Computed values

HSE06 gives the (100) surface of PtAu3 (I4/mmm) (6.2 Å film) a theoretical band-gap energy of 0.0 eV.
optB86b-vdW predicts that the (11-20) surface of TiCoSi4 (R-3m) (7.2-Å-thick slab) has a theoretical band-gap energy of 0.0 eV.
PBE0 gives Zr4Pt4SnGeSi2 (Pm) a theoretical band-gap energy of 2.2 eV.
PBEsol predicts that the (10-10) surface of Sc2AuAl3 (P63/mmc) (13.9-Å-thick slab) has a theoretical band-gap energy of 0.0 eV.